First-principles data

ordered CuIn0.75Al0.25O2 (P2/m, no. 10)
functional: GGA-PBEsol
average Al-site bond length (6 nearest neighbors): 1.985 Å

CuAlCl4 (P2/m)
functional: PBE+D3(BJ)
average Al-site bond length (6 nearest neighbors): 2.352 Å

AlBr3 (aluminium tribromide) (C2/m, no. 12)
functional: PBE+D3(BJ)
average Al-site bond length (6 nearest neighbors): 2.509 Å

ordered Al0.5In0.5N (C2/m, no. 12)
functional: GGA-PBE
average Al-site bond length (6 nearest neighbors): 2.184 Å

LiAlBiNbO6 (Pm)
functional: GGA-PBEsol
average Al-site bond length (6 nearest neighbors): 1.938 Å

Al2YN3 (C2/c, no. 15)
functional: r²SCAN
average Al-site bond length (6 nearest neighbors): 2.180 Å

Y2Sc2AlN5 (C2/m)
functional: r²SCAN
average Al-site bond length (6 nearest neighbors): 2.218 Å

Mn3AlAuO8 (Cm, no. 8)
functional: GGA-PBEsol
average Al-site bond length (6 nearest neighbors): 2.079 Å